{"compound": "Ga₂ZnSc₃", "space_group": "P-3m1, no. 164", "system": "(10-10) surface", "method": "DFT-r2SCAN", "surface energy [J/m²]": 1.44}
{"compound": "monoclinic manganese metagermanate", "method": "r2SCAN+U+rVV10", "net moment [μB per atom]": 0.00}
{"compound": "In₂MgGeN₄", "space_group": "I-42m, no. 121", "system": "(110) surface", "method": "r2SCAN+rVV10", "semilocal electron affinity [eV]": 4.56, "semilocal ionisation energy [eV]": 5.70}
{"compound": "silver aluminate", "space_group": "Pna2₁, no. 33", "method": "DFT-r2SCAN", "bulk modulus [GPa]": 122}
{"compound": "n = 2 Ruddlesden–Popper Ti₂Sr₃O₇", "method": "derived from a search for surface states (r2SCAN)", "share of the crystal's semilocal gap that the face keeps [%]": 95}
{"compound": "IO3", "space_group": "P-1", "method": "optB88-vdW", "theoretical least direct gap [eV]": 1.79}
{"compound": "CuNi₄Tb", "space_group": "P-6m2, no. 187", "method": "DFT-r2SCAN", "remark": "4f moments left out", "net moment [μB per atom]": 0.21}
{"compound": "Mn2FeB2", "space_group": "P4/mbm", "method": "DFT-r2SCAN", "net moment [μB per atom]": 1.31}
{"compound": "oxygen difluoride", "space_group": "Aea2, no. 41", "method": "derived from HSE06, and from the study of self-trapping (r2SCAN+rVV10, with the carrier's self-interaction removed), with any spin-orbit correction", "theoretical band gap, with any spin-orbit shift, less the depth of the self-trapped hole's level [eV]": 5.18}
{"compound": "sodium zirconate", "space_group": "C2/m, no. 12", "method": "DFT-HSE06", "theoretical least direct gap [eV]": 6.13, "theoretical band gap with spin-orbit coupling [eV]": 6.10}
{"compound": "Ga₁₁O₁₅N", "space_group": "P1, no. 1", "method": "DFT-HSE06", "volume [Å³ per atom]": 10.3}
{"compound": "Co₃FeB₄", "space_group": "Pm, no. 6", "method": "DFT-r2SCAN", "remark": "the magnetic order is undecided", "largest atomic moment [μB]": 1.67, "magnetisation [T]": 0.20, "size of the spin polarisation at Fermi level [%]": 52, "lead of parallel spins over the best other order [meV per magnetic atom]": 1}